| compound | space group | functional | remark | result |
|---|---|---|---|---|
| C20H18 | C2 | HSE06 hybrid DFT | - | calculated band gap 3.80 eV |
| Pt₂BaAs₂ | C2/m | r2SCAN meta-GGA | - | states at the Fermi level 0.061 per eV per atom |
| TmKRb₂F₆ | C2/m | r2SCAN meta-GGA | - | formation energy -3.62 eV per atom |
| Mn4InSnC2 | P-6m2 | r2SCAN meta-GGA | - | log moment slope with log volume 0.92; hydrostatic bulk modulus 110 GPa |
| GaAgSeS | Cc | r2SCAN meta-GGA | - | bulk modulus 61 GPa |
| AgTl₂I₃ | R3̄ | r2SCAN+rVV10 | - | electron mass (in the ab plane) 0.43 m_e; electron mass (along c) 0.75 m_e |
| In₂Mg₂LaCa₂ | R3̄m | r2SCAN meta-GGA | - | interband ε2 (0.5 eV) 25; interband ε2 (0.75 eV) 32; interband ε2 (1 eV) 35; interband ε2 (1.25 eV) 21; interband ε2 (1.5 eV) 22; interband ε2 (2 eV) 18 |
| TaVSn | I4mm | r2SCAN meta-GGA | - | permittivity at 633 nm (ε1) 5.6; permittivity at 633 nm (ε2) 25 |
| PtNiYLa | Amm2 | r2SCAN meta-GGA | - | plasma frequency 4.30 eV; rms Fermi velocity 4.71 ×10⁵ m/s; resistivity times mean free path 13.2 ×10⁻¹⁶ Ω m²; lowest plasma frequency 3.40 eV; highest plasma frequency 4.86 eV; resistivity times mean free path along best axis 11.0 ×10⁻¹⁶ Ω m² |
| Sc₈C₃NS₄ | R3̄m | r2SCAN meta-GGA | - | unscreened plasma energy of free electrons 3.18 eV; least unscreened plasma energy over polarisations 2.90 eV; lowest plasmon 1.02 eV; width of clear window above plasmon 0.48 eV; sunlight absorbed by an opaque piece 66 %; daylight through a 10 nm film 42 % |
| PbAl₃Ga₂Ba₅ | P6̄m2 | r2SCAN meta-GGA | - | interband ε2 (0.5 eV) 18; interband ε2 (0.75 eV) 14; interband ε2 (1 eV) 24; interband ε2 (1.25 eV) 27; interband ε2 (1.5 eV) 20; interband ε2 (2 eV) 19 |
| Sc5Zr5Ge6 | Amm2 | r2SCAN meta-GGA | metallic, and in good metals electrons carry most of the heat | bulk over shear modulus 1.40; longitudinal sound speed 6.07 km/s; transverse sound speed 3.67 km/s; mean sound speed 4.06 km/s; Debye temperature 448 K; minimum lattice thermal conductivity 1.0 W/(m K) |